{"formula": "zinc-blende GaAs", "sg": "F-43m", "case": "N on As's site next to a vacancy of Ga, charge -1, spin 1, about Cs symmetry, nucleus: As with 4 Ga at 2.45 to 2.49 Å, 4.09 Å from the atom with the most spin, mean of 2 alike", "xc": "PBEsol on HSE06 geometries", "remark": "the isotropic part lacks core polarization; in a test radical the isotropic part was over 25% off the all-electron value", "⁷⁵As isotropic hyperfine coupling constant a_iso [MHz]": 11.6, "axial component T of the As-75 hyperfine tensor (A∥ = a_iso + 2T) [MHz]": 6.75}